With HSE06 hybrid DFT, we obtain for interstitial cobalt in rutile SnO2 (remark: a lower state may be missing; less sure for a partly filled d or f shell; the host's gap may be too narrow; this method missed its lab check) a (3+/2+) level relative to the valence band maximum of 1.04 eV and a (3+/2+) level's depth below the conduction band minimum of 1.82 eV.